Simulation summary

With PBEsol, we obtain for the (110) surface of tetragonal Ge2 Mo1 Si4 W2 (No. 107) (9.1 Å thin film) a mean density of states in a window of roughly ±0.2 eV centred on EF of 0.565 states/eV per atom. With r2SCAN+D3(BJ)-ATM, we obtain for the (11-20) surface of Ti2AlC (R3m) (9.1 Å film) a mean density of states in a window of roughly ±0.2 eV centred on EF of 0.691 states/eV per atom.